Within LDA, a 2D sheet of Mo2SeSTe2 is found to have an electron effective mass of 0.76 electron masses.

Within rVV10, SnGeBi2Sb2S8 in R3m is found to have an electron effective mass of 0.26 electron masses.